Calculated properties

crystal	space group	theory	result	lab value
AlAsO4	P-421m, No. 113	PBEsol	crystallographic density Dx 5.005 g cm⁻³; average nearest-neighbor distance ⟨dNN⟩ 1.834 Å; unit-cell edge length a 4.531 Å; lattice parameter c 5.362 Å; As-site bond length averaged over the 6 nearest neighbours 1.859 Å	AlAsO4 (trigonal, P3121): density = 3.359 g/cm³
NaLi5P2	P3m1, No. 156	PBEsol	unit-cell edge length a 4.274 Å; lattice parameter c 8.016 Å; crystallographic density Dx 1.566 g cm⁻³; average nearest-neighbor distance ⟨dNN⟩ 2.513 Å; shortest Na nearest-neighbour distance 2.689 Å; longest Na bond length in the first coordination shell 2.949 Å	-